Computed values

RPBE//r2SCAN+rVV10 predicts that the reaction O-H* + ZnEt2 → O-ZnEt* + C2H6 (first ligand exchange) on α-cristobalite SiO₂(101) with 2.4 OSiMe3 and 2.4 OH per nm² (periodic cell with a 1.63 nm² cross section) (remark: not checked against measurements) has a reactant adsorption energy (negative if bound) of 0.89 eV, a reaction energy after byproduct desorption, relative to the separated reactants of -0.46 eV, a ΔE (separated reactants → adsorbed products, before desorption) of -0.09 eV and a ΔE_des (gaseous product) of -0.37 eV.
r2SCAN+rVV10 predicts that the etch step (*N)2(*NH)Si(CF3) + H2O(g) → (*N)2(*NH)Si(OH) + CHF3(g) (H2O replacing CF3) on (0001) surface of β-Si₃N₄ terminated by NH₂ (6.0 nm⁻²) and NH (6.0 nm⁻²) (periodic slab with a lateral area of 1.50 nm²) (remark: not checked against measurements) has a reactant adsorption energy (negative if bound) of -0.54 eV and a reaction energy ΔE_r (free reactants → free products) of -1.47 eV.
RPBE//r2SCAN+rVV10 predicts that the reaction O-Zr(OtBu)3* + H2O → O-Zr(OH)(OtBu)2* + tBuOH (co-reactant's ligand exchange; following O-H* + Zr(OtBu)4 → O-Zr(OtBu)3* + tBuOH; the grafted Zr is bonded to two O of the surface) on hydroxylated monoclinic ZrO2(-111), with 4.5 bridging OH per nm² (1.33 nm² cell) (remark: not checked against measurements) has a reactant adsorption energy (negative if bound) of -0.49 eV, a reaction energy after byproduct desorption, relative to the separated reactants of -1.13 eV, a ΔE (separated reactants → adsorbed products, before desorption) of -0.07 eV and a ΔE_des (gaseous product) of -1.06 eV.
HSE06-D3(BJ)//r2SCAN+rVV10 gives the reaction O-H* + WF6 → O-WF5* + HF (first ligand exchange) on hydroxylated m-HfO₂(1̄11) surface with 2.3 nm⁻² terminal OH, 2.3 nm⁻² bridging OH and 2.3 nm⁻² H₂O (periodic cell with a 1.31 nm² cross section) (remark: not checked against measurements; includes a rearrangement of the surface) a reactant adsorption energy (negative if bound) of -2.61 eV.
rev-vdW-DF2//r2SCAN+rVV10 gives the reaction Ga(CH3)3(g) → Ga(CH3)2* + CH3* (dissociative adsorption; Ga(CH3)2 goes to the N atom and CH3 to the In atom) at two bonded surface atoms (bare In and bare N) on clean (101̄0) surface of GaN (1.32 nm² slab cell) (remark: not checked against measurements) an adsorption energy before reaction (negative if bound) of -1.56 eV and a reaction energy with the separated reactants as the zero of energy, to the product of -2.53 eV.
r2SCAN+rVV10 gives the etch step (*Ge)GeH(OH)2 + HF(g) → *GeH + GeHF(OH)2(g) (HF breaking the last Ge-Ge back bond) on Ge(111) with a single hydrogen atom chemisorbed on each first-layer germanium atom (periodic slab with a lateral area of 1.25 nm²) (remark: not checked against measurements) a reactant adsorption energy (negative if bound) of -0.58 eV, a reaction energy ΔE_r (free reactants → free products) of -0.09 eV, an energy of the adsorbed products relative to the separated reactants of -0.34 eV and an E_des of the gaseous product of 0.25 eV.
RPBE//r2SCAN+rVV10 predicts that the reaction AlMe2Cl → AlMeCl* + Me* (dissociative adsorption) on bare Si(100), with buckled dimers (p(2×2)) (1.18 nm² cell) (remark: not checked against measurements) has a reactant adsorption energy (negative if bound) of -1.16 eV, an E_rxn of the product vs. separated reactants of -1.68 eV and a reaction energy from the separated reactants to the product, at the best site found of -1.83 eV.
RPBE//r2SCAN+rVV10 gives the reaction SiCl4 → SiCl3* + Cl* (dissociative adsorption) on bare wurtzite ZnO(10-10) (periodic cell with a 1.34 nm² cross section) (remark: not checked against measurements) a reactant adsorption energy (negative if bound) of 0.33 eV, an E_rxn of the product vs. separated reactants of -1.16 eV and a reaction energy from the separated reactants to the product, at the best site found of -1.28 eV.
HSE06-D3(BJ)//r2SCAN+rVV10 predicts that the reaction O-H* + Y(MeCp)3 → O-Y(MeCp)2* + MeCpH (first ligand exchange) on hydroxylated Y₂O₃ (bixbyite) (111), 3.1 bridging OH/nm^2 (1.94 nm² slab cell) (remark: not checked against measurements) has an adsorption energy before reaction (negative if bound) of -1.92 eV, a net reaction energy including product desorption, from separated reactants to separated products of -0.37 eV, a reaction energy ΔE, separated reactants → separated products, at the most favorable site found of -1.30 eV, a reaction energy ΔE, separated reactants → adsorbed products (before desorption) of -1.39 eV and an energy required to desorb the gaseous product of 1.02 eV.
RPBE//r2SCAN+rVV10 gives the ligand transfer F* + SiBr(CH3)3 → Br* + SiF(CH3)3, which hands Br to a top Li atom (originally bonded to 5 F) on LiF(100) (1.18 nm² cell) (remark: not checked against measurements) an adsorption energy before reaction (negative if bound) of 0.34 eV, a reaction energy before product desorption, relative to the separated reactants of 1.02 eV and an overall reaction energy for the lowest-energy surface structure found, separated reactants to separated products of 0.12 eV.
rev-vdW-DF2//r2SCAN+rVV10 predicts that the reaction O-H* + SiHMe(OEt)2 → O-SiHMe(OEt)* + EtOH (first ligand exchange) on hydroxylated α-Al2O3(0001), with 15.3 bridging OH per nm² (1.37 nm² cell) (remark: not checked against measurements) has a reactant adsorption energy (negative if bound) of -0.85 eV, a reaction energy after byproduct desorption, relative to the separated reactants of -0.18 eV, a ΔE_rxn (separated reactants → separated products, best site found) of -0.42 eV, a ΔE (separated reactants → adsorbed products, before desorption) of -0.94 eV and a ΔE_des (gaseous product) of 0.76 eV.
RPBE//r2SCAN+rVV10 predicts that the reaction Ga(CH3)3(g) → Ga(CH3)2* + CH3* (dissociative adsorption; Ga(CH3)2 goes to the As atom and CH3 to the Ga atom) at two bonded surface atoms (bare Ga and bare As) on clean (110) surface of GaAs (1.35 nm² slab cell) (remark: not checked against measurements) has an adsorption energy before reaction (negative if bound) of 0.22 eV.
RPBE//r2SCAN+rVV10 gives the etch step (*Si)2GeCl2 + HCl(g) → (*Si)GeCl3 + *SiH (HCl breaking the Ge-Si back bond; once the site has reacted with 1 HCl) on (100) surface of Si₀.₅Ge₀.₅ in the 2×1 reconstruction with one Cl at each end of every dimer (cleavage of the 2.43 Å bond of the Ge initially coordinated by Cl at 2.17 and 2.19 Å and Si at 2.41 and 2.43 Å, cell area 1.22 nm²) (remark: not checked against measurements; includes the strain of a crowded layer; one random arrangement of the alloy) a reactant adsorption energy (negative if bound) of 0.05 eV and a product energy minus the sum of the isolated reactant energies of 0.30 eV.
RPBE//r2SCAN+rVV10 predicts that the reaction Sb(CH3)3(g) → Sb(CH3)2* + CH3* (dissociative adsorption) at the two atoms of one dimer (bare As and bare As) on clean InAs(001)-β2(2×4) (the dimer is a top one, 2.96 nm² cell) (remark: not checked against measurements; the adsorbed state is at another site) has an adsorption energy before reaction (negative if bound) of -0.10 eV.
ωB97M-V//r2SCAN+rVV10 gives the reaction H2S(g) → SH* + H* (dissociative adsorption; SH goes to the Al atom and H to the Sb atom) at two bonded surface atoms (bare Al and bare Sb) on clean (110) surface of AlSb (1.61 nm² slab cell) (remark: not checked against measurements) an adsorption energy before reaction (negative if bound) of -0.93 eV and a reaction energy with the separated reactants as the zero of energy, to the product of -0.80 eV.
rev-vdW-DF2//r2SCAN+rVV10 gives the etch step COF2(g) → COF (on 1 Ga and 1 O) + F (on 2 Zn), with the surface's O-Ga and In-O formed (COF2 breaking its C-F bond) on bare amorphous InGaZnO4 (1.16 nm² cell) (remark: not checked against measurements; one patch of a glass that a learned potential made; the adsorbed state is a chemically bound adduct; the path starts from an adduct) a reactant adsorption energy (negative if bound) of -1.01 eV.
r2SCAN+rVV10 predicts that the etch step CCl4(g) → CCl3 (on 1 Si) + Cl (on 1 Si), where the CCl3 is held only through its Cl, with no bond from its C to the surface (CCl4 breaking its C-Cl bond) on adsorbate-free 4H-SiC(112̄0) (lateral cell area of 1.07 nm²) (remark: not checked against measurements) has an adsorption energy before reaction (negative if bound) of -0.87 eV.